Simulation summary

MgHg2SSe2 (P3m1, no. 156) by PET-MAD-S 1.6 (machine-learned potential) => lowest optical phonon at the zone centre (negative if imaginary) 18.55 cm⁻¹
GaCl (Cmcm, no. 63), +0.8% strain applied along the [001] axis by HSE06+D3(BJ) (remark: doubtful: it relaxed to a cell whose proportions differ from the given one's by over 8%) => theoretical smallest direct gap 1.526 eV, energy relative to the unstrained cell 0.349 meV/atom, uniaxial stress, positive in tension 0.577 GPa
RuAgLiH6 (P-6m2, no. 187) by DFT-LDA => theoretical band gap 0.00 eV
In2Al3N5 (R3m), at 5 GPa by r2SCAN meta-GGA => static dielectric constant 9.4
Mo2WTaN4 (P-3m1, no. 164), under 6 GPa by SevenNet-0 (machine-learned potential) => volume 10.3 Å³ per atom
Zn3MgNa2Rb2As4 (Fmm2, no. 42), under 3 GPa by HSE06 hybrid DFT => theoretical band gap 1.12 eV
TaTl2NaO4 (Cm, no. 8) by r2SCAN meta-GGA => formation energy -2.00 eV per atom
PbNi5 (R32, no. 155), cell parameters taken from Pd5Pb by HSE06 hybrid DFT (remark: doubtful: the cell isn't fully relaxed) => density of states within about 0.2 eV of the Fermi level 0.381 states/eV per atom, spin polarisation near the Fermi level -15.44 %, largest spin moment on one atom 1.010 μB
Pt2HfS2Se4 (Cm, no. 8) by PET-OMAD-S+D3(BJ) (machine-learned potential) (remark: doubtful: it relaxed to a cell whose proportions differ from the given one's by over 8%) => shear modulus (Hill average) 26.34 GPa, Young's modulus (Hill average) 68.15 GPa, Poisson's ratio (Hill average) 0.294
ZnCuY (C2/m, no. 12) by r2SCAN+rVV10 => density of states within about 0.2 eV of the Fermi level 0.593 states/eV per atom
GaIn4P2As3 (R3m, no. 160) by DFT (PBEsol) (remark: without LO-TO splitting) => highest zone-center phonon 323 cm⁻¹
V3CuN (Pm-3m) by SOGGA11 => theoretical band gap 0.00 eV
Ru4FeMnTa2 (I4/mmm, no. 139) by DFT (PBEsol) (remark: doubtful: the cell and its end members may not have kept one structure) => energy of mixing from TaMnRu2 and TaFeRu2 in the P4/mmm structure 21.08 meV/atom
ordered Bi2Te0.5Se2.5 (Cm, no. 8) by DFT-LDA => lowest optical phonon at the zone centre (negative if imaginary) 41.35 cm⁻¹
LiNa2Sb (F-43m, no. 216) by HSE06 hybrid DFT (remark: without LO-TO splitting) => highest zone-center phonon 252 cm⁻¹
Au2K2RbCsSb2 (Pm, no. 6), -0.5% (001) biaxial strain by r2SCAN meta-GGA => static dielectric constant 11.9